DFT results

Compound & System & Theory & Remark & Result \\
\hline
gas-phase reaction Ru(CO)4(NH3) → Ru(CO)4 + NH3 & - & ωB97M(2)//PBE0-D3(BJ) & this method missed its lab check & reaction enthalpy for bond cleavage at 298 K 93.9 kJ/mol \\
gas-phase reaction Se(SiMe3)Cl → SeCl + SiMe3 & - & ωB97M(2)//PBE0-D3(BJ) & - & reaction enthalpy for bond cleavage at 298 K 334.7 kJ/mol \\
the gas-phase reaction ZnMe(vinyl) → ZnMe + vinyl & - & PBE0-D3(BJ) & not checked against measurements & reaction enthalpy for bond cleavage at 298 K 324.8 kJ/mol; ΔS of reaction at T = 298 K and p = 1 bar 154 J/(mol K) \\
gas-phase reaction PMe2(SH) → PMe2 + SH & - & ωB97M-V//PBE0-D3(BJ) & not checked against measurements & reaction enthalpy for bond cleavage at 298 K 297.1 kJ/mol; reaction Gibbs energy, Δ$_{r}$G, at T = 298 K and p = 1 bar 252 kJ/mol; reaction Gibbs energy, Δ$_{r}$G, at T = 500 K and p = 1 bar 221 kJ/mol; reaction Gibbs energy, Δ$_{r}$G, at T = 700 K and p = 1 bar 190 kJ/mol \\
gas-phase reaction Si(NC4H8)(OMe)3 → Si(OMe)3 + NC4H8 & NC4H8: pyrrolidino & ωB97M-V//PBE0-D3(BJ) & not checked against measurements & reaction enthalpy for bond cleavage at 298 K 430.5 kJ/mol; reaction Gibbs energy, Δ$_{r}$G, at T = 298 K and p = 1 bar 373 kJ/mol; reaction Gibbs energy, Δ$_{r}$G, at T = 500 K and p = 1 bar 332 kJ/mol; reaction Gibbs energy, Δ$_{r}$G, at T = 700 K and p = 1 bar 291 kJ/mol \\
the gas-phase reaction HfBr4 → HfBr3 + Br & - & ωB97M-V//PBE0-D3(BJ) & not checked against measurements & reaction enthalpy for bond cleavage at 298 K 422.4 kJ/mol; reaction Gibbs energy, Δ$_{r}$G, at T = 298 K and p = 1 bar 378 kJ/mol; reaction Gibbs energy, Δ$_{r}$G, at T = 500 K and p = 1 bar 347 kJ/mol; reaction Gibbs energy, Δ$_{r}$G, at T = 700 K and p = 1 bar 316 kJ/mol \\
gas-phase reaction AuMe3(PF3) → AuMe3 + PF3 & - & ωB97M(2)//PBE0-D3(BJ) & this method missed its lab check & reaction enthalpy for bond cleavage at 298 K 114.2 kJ/mol \\
gas-phase reaction MgCp2(NMe3) → MgCp2 + NMe3 & - & PBE0-D3(BJ) & not checked against measurements & reaction enthalpy for bond cleavage at 298 K 15.7 kJ/mol; ΔS of reaction at T = 298 K and p = 1 bar 153 J/(mol K) \\
gas-phase reaction Ta(OMe)5 → Ta(OMe)4 + OMe & - & r2SCAN-D4//PBE0-D3(BJ) & not checked against measurements & reaction enthalpy for bond cleavage at 298 K 409.7 kJ/mol \\
the gas-phase reaction Mg(iPr)2 → Mg(iPr) + iPr & - & ωB97M-V//PBE0-D3(BJ) & not checked against measurements & reaction enthalpy for bond cleavage at 298 K 207.2 kJ/mol; reaction Gibbs energy, Δ$_{r}$G, at T = 298 K and p = 1 bar 156 kJ/mol; reaction Gibbs energy, Δ$_{r}$G, at T = 500 K and p = 1 bar 118 kJ/mol; reaction Gibbs energy, Δ$_{r}$G, at T = 700 K and p = 1 bar 81 kJ/mol \\
gas-phase reaction Zr(NEtMe)4 → Zr(NEtMe)3 + NEtMe & - & ωB97M-V//PBE0-D3(BJ) & not checked against measurements & reaction enthalpy for bond cleavage at 298 K 372.9 kJ/mol; reaction Gibbs energy, Δ$_{r}$G, at T = 298 K and p = 1 bar 312 kJ/mol; reaction Gibbs energy, Δ$_{r}$G, at T = 500 K and p = 1 bar 269 kJ/mol; reaction Gibbs energy, Δ$_{r}$G, at T = 700 K and p = 1 bar 226 kJ/mol \\
gas-phase reaction GaCl3(CO) → GaCl3 + CO & - & CCSD(T)//PBE0-D3(BJ) & - & reaction enthalpy for bond cleavage at 298 K 27.9 kJ/mol \\
the gas-phase reaction ZrCl3(NEtMe) → ZrCl2(NEtMe) + Cl & - & PBE0-D3(BJ) & not checked against measurements & reaction enthalpy for bond cleavage at 298 K 484.8 kJ/mol; ΔS of reaction at T = 298 K and p = 1 bar 132 J/(mol K) \\
the gas-phase reaction GaH2(tBu) → GaH2 + tBu & - & ωB97M-V//PBE0-D3(BJ) & not checked against measurements & reaction enthalpy for bond cleavage at 298 K 264.4 kJ/mol; reaction Gibbs energy, Δ$_{r}$G, at T = 298 K and p = 1 bar 217 kJ/mol; reaction Gibbs energy, Δ$_{r}$G, at T = 500 K and p = 1 bar 184 kJ/mol; reaction Gibbs energy, Δ$_{r}$G, at T = 700 K and p = 1 bar 152 kJ/mol \\
gas-phase reaction BiMe2I → BiMe2 + I & - & CCSD(T)//PBE0-D3(BJ) & not checked against measurements & reaction enthalpy for bond cleavage at 298 K 219.2 kJ/mol \\
gas-phase reaction GeEtCl3 → GeEtCl2 + Cl & - & CCSD(T)//PBE0-D3(BJ) & - & reaction enthalpy for bond cleavage at 298 K 391.5 kJ/mol \\
the gas-phase reaction WCl5(NHMe2) → WCl5 + HNMe2 & - & ωB97M(2)//PBE0-D3(BJ) & this method missed its lab check; spin-orbit coupling is treated only roughly & reaction enthalpy for bond cleavage at 298 K 135.3 kJ/mol \\
gas-phase reaction Hf(OMe)3(OtBu) → Hf(OMe)2(OtBu) + OMe & - & r2SCAN-D4//PBE0-D3(BJ) & not checked against measurements & reaction enthalpy for bond cleavage at 298 K 459.2 kJ/mol \\
the gas-phase reaction GaCl2(OiPr) → GaCl2 + OiPr & - & ωB97M(2)//PBE0-D3(BJ) & not checked against measurements & reaction enthalpy for bond cleavage at 298 K 374.6 kJ/mol \\
the gas-phase reaction TaF5(C2H4) → TaF5 + C2H4 & - & PBE0-D3(BJ) & not checked against measurements & reaction enthalpy for bond cleavage at 298 K 36.2 kJ/mol; ΔS of reaction at T = 298 K and p = 1 bar 139 J/(mol K) \\
gas-phase reaction Cu(acac)(CNMe) → Cu(acac) + CNMe & CNMe: methyl isocyanide, acac: acetylacetonato & r2SCAN-D4//PBE0-D3(BJ) & this method missed its lab check & reaction enthalpy for bond cleavage at 298 K 213.1 kJ/mol \\
the gas-phase reaction SbCl3(py) → SbCl3 + pyridine & py: pyridine & r2SCAN-D4//PBE0-D3(BJ) & not checked against measurements & reaction enthalpy for bond cleavage at 298 K 48.8 kJ/mol \\
gas-phase reaction SnMe3(tBu) → SnMe3 + tBu & - & ωB97M-V//PBE0-D3(BJ) & - & reaction enthalpy for bond cleavage at 298 K 252.5 kJ/mol; reaction Gibbs energy, Δ$_{r}$G, at T = 298 K and p = 1 bar 193 kJ/mol; reaction Gibbs energy, Δ$_{r}$G, at T = 500 K and p = 1 bar 152 kJ/mol; reaction Gibbs energy, Δ$_{r}$G, at T = 700 K and p = 1 bar 111 kJ/mol \\
gas-phase reaction Ir(iPr-amd)(chd) → Ir(iPr-amd) + chd & chd: 1,3-cyclohexadiene, iPr-amd: N,N'-diisopropylacetamidinato & ωB97M-V//PBE0-D3(BJ) & not checked against measurements & reaction enthalpy for bond cleavage at 298 K 404.6 kJ/mol; reaction Gibbs energy, Δ$_{r}$G, at T = 298 K and p = 1 bar 343 kJ/mol; reaction Gibbs energy, Δ$_{r}$G, at T = 500 K and p = 1 bar 300 kJ/mol; reaction Gibbs energy, Δ$_{r}$G, at T = 700 K and p = 1 bar 257 kJ/mol \\